Calculated properties

Calculations on thermally activated (plasma-free) ALD of MoSi2 on tetragonal MoSi2(112) with Si termination, exposures in the order MoF6, SiHCl3, H2 (doses: 10 Pa for 2 s then 100 Pa for 10 s then 100 Pa for 10 s, with 5 s purges) with a mean-field microkinetic model on RPBE//rev-vdW-DF2 (worse than guessing on published processes) (remark: this model missed its lab check; saturation is unsure, as dense layers rebuild the surface; no growth of MoSi2; that may be false, as this functional puts deposition too far uphill; not yet steady) yield a net Si GPC at 300 °C of -0.018 atoms/nm².